First-principles data

With LDA, we obtain for the (11-20) face of WC-type MoP (4.8 Å film) (remark: doubtful: it includes the strain energy of another functional's geometry) a surface energy σ of 2.61 J/m^2.

With PBEsol, we obtain for a film with its surfaces parallel to the (110) planes of CoFe (about 10 Å thick) an a-axis lattice constant of 2.797 Å, a lattice constant b of 3.956 Å, an average nearest-neighbor distance of 2.386 Å and a separation of the outermost nuclei along the surface normal of 7.987 Å.

With PBEsol, we obtain for Mn3CoIr2Ge6 (Cmmm) a ΔEf of -0.14 eV atom⁻¹.

Calculations on the (110) face of RuCoPtNi (P4mm) (3.7 Å film) with r²SCAN (remark: doubtful) yield an electron work function of 5.00 eV.